First-principles data

Ti5Ta2Rh in Fmm2, no. 42 by r²SCAN -> mean atomic volume 16.6 Å^3/atom
La2Fe2O5S2 in C2/m, no. 12 by r²SCAN shifted to the HSE06 gap -> index of refraction for b-polarized light (589 nm) 2.24, principal refractive index at 589 nm (18° from a) 2.29, n at 589 nm along the indicatrix axis 13° from the crystallographic c axis 2.53
CrSnO(BO3) in Pnma by r²SCAN+U -> formation energy per atom -2.25 eV/atom
CuAuF6 in R-3, no. 148 by r²SCAN -> B/G 1.07, speed of sound (longitudinal) 3.10 km/s, speed of sound (transverse waves) 2.00 km/s, average sound velocity 2.20 km/s, θ_D 278 K, theoretical minimum κ_L 0.71 W/(m K)
Ca2Cu4ZnGe3 in P-4m2, no. 115 by r²SCAN -> 3d-projected electron count per Cu site in the occupied bands 9.7, centre of gravity of the occupied Cu 3d states with respect to the Fermi energy -3.40 eV, 3d-projected electron count per Zn site in the occupied bands 10, centre of gravity of the occupied Zn 3d states with respect to the Fermi energy -7.55 eV, 4s-projected electron count per Ge site in the occupied bands 1.6, centre of gravity of the occupied Ge 4s states with respect to the Fermi energy -8.75 eV
CaMnB2O5 in P21/c by r²SCAN+U -> m_h* (∥ c) 2.6 m_0, hole effective mass perpendicular to the bc plane 44 m_0
β-Al2TiO5 in Cmcm, no. 63 by r²SCAN -> aluminum electric field gradient (V_zz) 1.89 ×10²¹ V/m², aluminum electric field gradient (EFG) asymmetry parameter 0.69, abs(C_Q) for Al 6.68 MHz, highest NQR transition frequency for Al 1.86 MHz, titanium electric field gradient (V_zz) 1.87 ×10²¹ V/m², titanium electric field gradient (EFG) asymmetry parameter 0.47
AgAu2Zn in P4/mmm by r²SCAN -> distance between the nearest gold and zinc atoms 2.70 Å, distance between the nearest silver and gold atoms 2.91 Å
FrMo(SO4)2 in P-3 by r²SCAN+U -> mean atomic volume 16.4 Å^3/atom
MgGa12Al6 in R-3m, no. 166 by r²SCAN -> (ρλ)_max (worst transport axis) 19.0 ×10⁻¹⁶ Ω m²
HfTe in P4/nmm by r²SCAN+rVV10 -> plasma energy 2.61 eV, Fermi velocity v_F (rms) 3.53 ×10⁵ m/s, resistivity–mean free path product (ρλ) 27.2 ×10⁻¹⁶ Ω m², minimum plasma frequency 2.15 eV, highest plasma frequency ω_p in any direction 2.81 eV, resistivity–mean free path product along the best axis 23.1 ×10⁻¹⁶ Ω m²
Ca6CuGa5 in Cmmm by r²SCAN -> hyperbolic window width 0.00 eV, mean ε2 over 800–2500 nm (interband only, no Drude term) 20
CoTaNbO6 in P4_2nm, no. 102 by r²SCAN+U -> hull distance 12 meV per atom, ρ_calc 6.89 g/cm3, spin-orbit-corrected formation energy per atom -2.725 eV/atom
AgCoF3 in P-1, no. 2 by r²SCAN+U -> average QTAIM charge of Ag 0.79 e, average QTAIM charge of Co 1.54 e, average QTAIM charge of F -0.77 e
Pd5Sb in C2/m, no. 12 by r²SCAN -> second-order elastic constant C11 247 GPa, second-order elastic constant C12 151 GPa, second-order elastic constant C13 127 GPa, second-order elastic constant C22 206 GPa, second-order elastic constant C23 151 GPa, second-order elastic constant C33 237 GPa
LaCeO2I2 in P4mm, no. 99 by r²SCAN+rVV10 -> in-plane (ab) hole effective mass 27 m_0
Ba2AlF7 in C2/c, no. 15 by r²SCAN -> abs(C_Q) for Al 3.18 MHz, highest NQR transition frequency for Al 0.919 MHz
BaCuPuS3 in Cmcm, no. 63 by r²SCAN -> on-site magnetic moment m_Pu 4.72 Bohr magnetons
Sc6SiAs2S3 in C2/m, no. 12 by r²SCAN -> shear modulus μ 64.2 GPa, modulus of elasticity in tension 157 GPa, Poisson's ratio 0.22, ρ_calc 3.92 g/cm3, bulk modulus 93.1 GPa, universal anisotropic index 0.33
Sc7RhCl12 in R-3, no. 148 by r²SCAN -> calculated E_gap 0.00 eV
Ca4GaSb in P4/mmm by r²SCAN -> mean atomic volume 33.7 Å^3/atom
SrCaRu in C2/m, no. 12 by r²SCAN+rVV10 -> second-order elastic constant C11 42.4 GPa, second-order elastic constant C12 17.7 GPa, second-order elastic constant C13 14.5 GPa, second-order elastic constant C22 75.5 GPa, second-order elastic constant C23 20.8 GPa, second-order elastic constant C33 34.8 GPa
FeRh12Pt3 in P4/mmm, no. 123 by r²SCAN -> DOS at E_F with SOC 1.28 per eV per atom, cohesive energy with SOC 5.24 eV/atom
CsAlP2Se3S4 in C2, no. 5 by r²SCAN -> r²SCAN bandgap excluding SOC 2.45 eV